With ωB97M-V//ωB97X-D3(BJ), we obtain for the entrance-channel complex of the gas-phase PtCl2(CO) + HBr → PtHBrCl2(CO) oxidative addition (in the singlet electronic state) (remark: not checked against measurements) an enthalpy at 298 K relative to the separated reactants of -92.7 kJ/mol.
Calculations on an O atom (bonded to 2 In and 1 Ga; 2.75 Å from the defect) at an O vacancy with one H 2.4 Å away (charge -1; as H on metal; the missing O was bonded to 1 In, 1 Ga and 2 Zn; the metals nearest to the vacant site are In at 1.7 Å, In at 1.9 Å, Ga at 2.5 Å, In at 2.5 Å and In at 3.4 Å) in amorphous InGaZnO_x (In/Ga/Zn molar ratio 3/2/1) with HSE06 on r2SCAN geometries (remark: such values missed their lab check; a learned potential made the glass; it may ionize in a larger cell; metals trap two of the electrons, and in HSE06 such forms are almost never as stable as charge +1) yield a quadrupole coupling C_Q of ¹⁷O of 4.04 MHz.
Calculations on an In atom (bonded to 6 O; 2.93 Å from the defect) at interstitial H (charge -1; as a hydroxyl; nearest metals In at 2.3 Å, In at 2.4 Å, In at 2.7 Å, In at 2.9 Å and In at 2.9 Å) in amorphous In-Ga oxide (In:Ga = 3:1) with r2SCAN (remark: not checked against measurements; a learned potential made the glass; metals trap two of the electrons, and in HSE06 such forms are almost never as stable as charge +1; without the cell's charged background, about 0.2 eV higher per unit of positive charge; with the core hole its sign may differ) yield an initial-state In 1s binding-energy shift (relative to its element's mean in the defect-free film) of -0.10 eV and an initial-state In 1s binding-energy shift (relative to the same atom without the defect) of -0.03 eV.
With r2SCAN+rVV10, we obtain for one Ne atom in a-ZrSiO4 (at one cell's bottleneck, in a ring of 2 Zr, 4 Si and 6 O atoms, centred 1.61 Å from the nearest atom of the undisturbed glass, closest contact Ne to O 2.32 Å, at the transition state) (remark: a learned potential made the glass) a harmonic wavenumber of the guest with the glass held still (highest mode) of 360 cm-1 and a harmonic wavenumber of the guest with the glass held still (2nd highest mode) of 180 cm-1.
Calculations on an O atom (neighbours Zn at 1.91 Å (which has 3 O), Zn at 1.98 Å (4 O), Zn at 2.05 Å (4 O), In at 2.27 Å (5 O); 1.65 Å from the defect) at an O vacancy (charge +2; the missing O was bonded to 4 Zn; nearest metals Zn at 1.9 Å, Zn at 2.2 Å, Zn at 2.5 Å, Zn at 2.5 Å and Zn at 3.3 Å) in amorphous indium-zinc oxide (1:5 In:Zn) with LAK on r2SCAN geometries (remark: such values missed their lab check; a learned potential made the glass; the sign means little, as η is near 1) yield a quadrupole coupling C_Q of ¹⁷O of 1.92 MHz and a field-gradient asymmetry η of 0.85.
With HSE06-D3(BJ)//r2SCAN+rVV10, we obtain for the reaction F* + H* → HF(g) (recombinative desorption) at facing atoms of two dimer rows (Ge-F and Ge-H) on clean Si(001)-(2×1) apart from the reaction site (lateral cell area of 2.36 nm²) (remark: not checked against measurements; a state with two lone dangling bonds may have a lower, spin-polarized form) a reaction energy (to the separated products) of 1.23 eV, a reaction energy (to the adsorbed products, before desorption) of 0.91 eV and a desorption energy of the gaseous product of 0.32 eV.
Calculations on the etch step (*O)2Si(OH)2 + H2O(g) + H2O(g) → (*O)Si(OH)3 + *OH + H2O(g) (H2O breaking the Si-O back bond, with a second H2O as the proton's relay; once the site has reacted with 1 H2O) on hydroxylated α-quartz SiO2(10-10) with 7.6 vicinal silanols nm⁻² (1.31 nm² slab model) with HSE06-D3(BJ)//r2SCAN+rVV10 with a ωB97M-V cluster correction (remark: r2SCAN+rVV10 missed its lab check on barriers; a higher saddle may lie on the way) yield an activation barrier (from the adsorbed state) of 1.85 eV, a transition-state energy (relative to the separated reactants) of 0.56 eV and a reverse barrier (from the adsorbed products) of 0.71 eV.
With HSE06 on r2SCAN geometries, we obtain for interstitial Ru in amorphous GeSe (charge state -1, EF at midgap, averaged over the lowest-energy site of each cell) (remark: not checked against measurements; a learned potential made the glass; charge or spin leaves the guest in some cells; an electronic state is unsure) a solution energy (against a free Ru atom) of -5.89 eV.
With harmonic transition-state theory on optB88-vdW//rev-vdW-DF2, we obtain for the decomposition of surface-bound SiH2Cl2 to surface-bound SiH2Cl and Cl on Si-terminated CoSi2(111) bearing an Cl precoverage of 9.0 per nm² (lateral cell area: 1.12 nm²) (remark: the same calculation in rev-vdW-DF2 missed its lab check on clean surfaces' barriers; the barrier may be too high, as the path starts above the reactants' lowest state; may include a further rebuilding of the surface) a log10 of the reaction probability per collision from the gas (300 °C, if the layer doesn't block it) of -34.0.
Calculations on SiH2Cl2 adsorbed on zb-ZnS(110) with one H2S per top-layer Zn, 1/3 dissociated into SH and H (molecular adsorbate, areal density 0.82 nm⁻²) with HSE06-D3//r2SCAN+rVV10 (remark: not checked against measurements) yield an adsorption energy (negative if bound) of -0.53 eV.
Calculations on the band of the bend of OH bonded to two Hf (the 3rd highest in wavenumber of 3 such; one mode per cell) at the reacting site before the step O-H* + SiMe3(NMe2) → O-SiMe3* + HNMe2 on amorphous HfO2 with 6.7 OH per nm² (1.2 nm² cell) with PBEsol (remark: not checked against measurements; one small patch, and a learned potential made the glass) yield an infrared intensity (per cell, field normal to the surface) of 14 km/mol.
With r2SCAN on HSE06 geometries, we obtain for the complex formed by F substituting for C and Ga substituting for Si in 4H-silicon carbide (4H polytype, Si(h) and C(k) sites, q = +1, S = 1/2, ~C1) (remark: this charge is never the stable one) a net spin on all the C atoms of 0.20 electrons, a net spin on all the F atoms of 0.12 electrons, a net spin on all the Ga atoms of 0.06 electrons and a net spin on all the Si atoms of 0.62 electrons.
With HSE06 on r2SCAN geometries, we obtain for an O atom (bonded to 2 In and 2 Ga; 3.13 Å from the defect) at an O vacancy holding one H (charge -1; as H on metal; the missing O was bonded to 3 In; nearest metals In at 1.7 Å, In at 1.7 Å, In at 2.2 Å, Zn at 3.1 Å and Zn at 3.3 Å) in low-density non-crystalline InGaZnO4 (mass density 4.75 g/cm³) (remark: such values missed their lab check; a learned potential made the glass; it may ionize in a larger cell; metals trap two of the electrons, and in HSE06 such forms are almost never as stable as charge +1) a quadrupole coupling C_Q of ¹⁷O of 2.09 MHz.
With r2SCAN+rVV10, we obtain for a top Hf atom (originally bonded to 6 F; already out on the surface, 6.3 Å from its lattice site) carrying 4 SCH3 (the surface has 4 F fewer) on fluorinated (-111)-oriented slab of monoclinic HfO2 with 18.3 × 10¹⁴ fluorine atoms per cm² (1.31 nm² cell of a rebuilt version of the surface) (remark: includes a rearrangement of the surface; the surface has many rebuilt forms, and lower ones may exist; the surface is metastable, as it has a lower form) a Bader charge of the Hf atom of 2.33 e, a total Bader charge of the ligands of -1.89 e, an outward displacement of the Hf atom of -0.17 Å, a length of the Hf atom's shortest bond to the surface of 2.23 Å and a number of the Hf atom's remaining bonds to the surface of 2.
With harmonic transition-state theory on RPBE//rev-vdW-DF2, we obtain for the elementary step SiICH3* → SiCH3* + I* at the Si/Ti-terminated (0001) surface of Ti5Si3 (remark: the program warned about an electronic state; the saddle is mainly another motion than the bond's breaking) a log10 of the forward rate constant in s⁻¹ (200 °C) of 7.1, a log10 of the forward rate constant in s⁻¹ (300 °C) of 8.1, a log10 of the forward rate constant in s⁻¹ (400 °C) of 8.8 and a log10 of the backward rate constant in s⁻¹ (300 °C, per site at unit coverages) of -0.1.
With harmonic transition-state theory on optB88-vdW//rev-vdW-DF2, we obtain for the reaction Ir(CH2CH)(C2H4)* → Ir(CH2CH)* + C2H4* on Ir(100) (remark: the same calculation in rev-vdW-DF2 missed its lab check on barriers; the saddle is mainly another motion than the bond's breaking) a log10 of the forward rate constant in s⁻¹ (200 °C) of 4.2, a log10 of the forward rate constant in s⁻¹ (300 °C) of 5.5, a log10 of the forward rate constant in s⁻¹ (400 °C) of 6.4 and a log10 of the backward rate constant in s⁻¹ (300 °C, per site at unit coverages) of 8.1.
With r2SCAN, we obtain for Ge substituting for Ga near the a-HfO2/a-InGa3Zn2O8 interface (0.6 Å deep in the a-InGa3Zn2O8 layer measured from interface 2, bonded to 4 O) (remark: one site in one model; shallow levels aren't counted; includes a wider rearrangement of the stack) a stable charge across the gap of amorphous InGa3Zn2O8 of 1 e.
With r2SCAN, we obtain for H_int in a-InGaSnZnO, In:Ga:Sn:Zn = 2:1:1:2 (structure 2, 145 atoms per cell) (remark: a learned potential made the glass; not checked against measurements; the RPA puts such levels lower in energy) a transition level below conduction band (+1/-1, between each charge's most stable site, counting only the hydride at -1) of -1.37 eV.
Calculations on I substituting for Se in rhombohedral bismuth selenide (R-3m, rhombohedral) (substitutional on Wyckoff letter c (multiplicity 6), bismuth coordination number 3, mean neighbour distance 2.85 Å) with r2SCAN+rVV10 with HSE06 band edges (remark: a further charge may be stable; this method missed its lab check) yield a highest stable charge of 1 e and a lowest stable charge of 0.00 e.
Calculations on the gas-phase reaction LaCp2H → LaCp2 + H with a collision-limit estimate on r2SCAN-D4//PBE0-D3(BJ) (remark: not checked against measurements) yield a log10 of an upper bound on the high-pressure rate constant in s⁻¹ (200 °C) of -13.6, a log10 of an upper bound on the high-pressure rate constant in s⁻¹ (300 °C) of -8.3 and a log10 of an upper bound on the high-pressure rate constant in s⁻¹ (400 °C) of -4.6.
Calculations on bond scission in adsorbed CH2CH yielding C2H2* + H* on the Si/Ti-terminated (131) plane of the C54 polymorph of TiSi2 (Miller indices for a < b < c) with rev-vdW-DF2 yield a C-H distance in the transition state (breaking bond) of 1.49 Å, a magnitude of the transition state's imaginary frequency (rigid slab) of 934 cm-1, a net Bader charge on the adsorbate in the transition state of -1.88 e and a zero-point correction to the forward barrier of -0.13 eV.
With HSE06-D3(BJ), we obtain for the band of the bend of OH bonded to Al (2 modes per cell) at the reacting site after the step O-H* + HfCl4 → O-HfCl3* + HCl on AlN(10-10), with one OH on each top Al and one H on each top N (0.9 nm² cell) (remark: not checked against measurements; this method's intensities are noisy here, and weak ones by twofold or more; the product may have lower forms) an infrared intensity (per cell, field normal to the surface) of 12 km/mol.
With PBE0-D3(BJ)//ωB97X-D3(BJ), we obtain for the gas-phase dissociative ionization e⁻ + SbCl3(SMe2) → SbCl2(SMe2) + Cl⁺ + 2 e⁻ (remark: not checked against measurements) a thermochemical threshold energy at 0 K of 16.40 eV.
With ωB97X-D3(BJ), we obtain for gaseous Mo(CH3N(CH3)NH)Cp(CO)2 a dipole moment of 4.00 D.